formula; symmetry; case; functional; result
Ir1 Pb1; P63/mmc, hexagonal; -; TM; E_form 0.32 eV/atom
Mn2Rh3Ge; P-3m1; at 3 GPa; rVV10; "N(E) within ~0.2 eV of EF 0.300 states/eV per atom; near-EF spin polarization 70.32 %; maximum site-projected spin moment 3.657 μB; magneto-crystalline anisotropy energy per atom (positive values indicate an easy axis) 0.025 meV/atom; magnetocrystalline anisotropy energy density (positive for an easy axis) 0.280 MJ/m³; orbital contribution to the magnetic moment of the most magnetic element 0.026 μB"